First-principles data

α-GeTe, Zn at an interstitial site / DD-RSH-CAM / d_min(Zn–Ge), q = +2 2.52 Å / d_min(Zn–Ge), q = 0 2.46 Å